First-principles data

When LaNiAl (P21/c) is calculated with PBEsol, the density of states within about 0.4 eV of the Fermi level is 0.629 states/eV per atom.
We ran rVV10 on CdSn7O8 (Pmm2) and found that its density of states within about 0.4 eV of the Fermi level is 0.107 states/eV per atom.
We ran HSE06 on Au on the Al site in AlCTa2 MAX phase (P6_3/mmc, No. 194) (substitution level 1/8) and found that its density of states within about 0.4 eV of the Fermi level is 0.291 states/eV per atom.
We ran optB88-vdW on P on the Ge site (site 5 of 6) in CGe6 (C2/m, No. 12) (substitution level 1/24) and found that its density of states within about 0.4 eV of the Fermi level is 0.109 states/eV per atom.